Task: estimate the LDA result for 1T-TaS2.
Answer: theoretical band gap 0.00 eV

Task: estimate the r²SCAN result for Ba2Cu2BiAs (P-6m2, No. 187) (1/1 superlattice).
Answer: theoretical band gap 0.00 eV

Task: estimate the HSEsol result for NiPtAl4 (P4/mmm, No. 123) (1/1 superlattice).
Answer: theoretical band gap 0.00 eV

Q: What does HSE give for YCu3P2 (P-3m1, No. 164)?
A: The theoretical band gap is 0.00 eV.

Task: estimate the HSE result for ordered Ba0.5Sr0.5O (P-6m2, No. 187) (1/1 superlattice).
Answer: theoretical band gap 4.11 eV

Task: estimate the HSE result for LaYAs2Te2 (P21/m, No. 11) (2/2 superlattice).
Answer: theoretical band gap 0.00 eV

Experiment gives MoB2 (P6/mmm) a band gap of 0 eV (hexagonal, metallic, no gap).
Task: estimate the TPSS result for alpha-MoB2 (P6/mmm).
Answer: theoretical band gap 0.00 eV

Task: estimate the MS-PBEl result for Ru2BC (P-6m2, No. 187) (2/2 superlattice).
Answer: theoretical band gap 0.00 eV

Task: estimate the PBEsol+DMFT result for Zr3Ru2Ir (P4/mmm, No. 123).
Answer: theoretical band gap 0.00 eV

Q: What does HSE give for AgInSeTe (R3m, No. 160)?
A: The theoretical band gap is 0.00 eV.

Task: estimate the N12-SX result for a sheet of NiTe.
Answer: theoretical band gap 0.00 eV

Task: estimate the HSEsol result for Ni4BC (P-3m1, No. 164) (2/2 superlattice).
Answer: theoretical band gap 0.00 eV

Task: estimate the HSE result for VMoWSi3C6 (P3m1, No. 156) (2/2 superlattice).
Answer: theoretical band gap 0.00 eV

Q: What does SCAN+rVV10 give for CaMnAsH (P4/nmm, No. 129)?
A: The theoretical band gap is 0.00 eV.

Task: estimate the r²SCAN result for Hf6GeBi2 (P-6, No. 174).
Answer: theoretical band gap 0.00 eV

Task: estimate the LC-ωPBE result for GeC (Cmmm, No. 65).
Answer: theoretical band gap 5.23 eV